Simulation summary

crystal  symmetry  method  remark  mixing energy relative to BaTe and MgTe in the Fm-3m structure [meV atom⁻¹]
MgBa3Te4  Pm-3m, No. 221  HSE06 hybrid DFT  doubtful: the cell and its end members may not have kept one structure  160.5